According to DFT (r2SCAN), a Mg atom occupying a Si lattice site paired with interstitial F in 4H-silicon carbide (4H polytype, charge +1, C1 but nearly Cs symmetry, local vibrational mode: the 3rd highest of 5, mostly of atoms other than the defect's F and Mg, in a phonon gap) (remark: the ground state's spin is unsure) has a fraction of the mode's kinetic energy on a C atom 2.23 Å from the defect's Mg atom of 0.41, a fraction of the mode's kinetic energy on a C atom 2.02 Å from the defect's Mg atom of 0.29, a fraction of the mode's kinetic energy on a Si atom 2.54 Å from the defect's Mg atom of 0.06, a mode kinetic energy fraction on the defect Mg of 0.04, a fraction of the mode's kinetic energy on a Si atom 2.57 Å from the defect's Mg atom of 0.02 and a fraction of the mode's kinetic energy on a Si atom 2.58 Å from the defect's Mg atom of 0.02. At the DFT (r2SCAN) level, a B atom occupying a Ga lattice site paired with a native Ga interstitial in gallium nitride (charge 0, Cs symmetry, local vibrational mode: the 4th highest of 4, in a phonon gap) shows a mode kinetic energy fraction on the defect B of 0.69, a fraction of the mode's kinetic energy on a Ga atom 2.01 Å from the defect's B atom of 0.07, a fraction of the mode's kinetic energy on a Ga atom 1.99 Å from the defect's B atom of 0.05 and an angle of the mode eigenvector to the crystallographic c axis at the defect's boron atom of 89 °.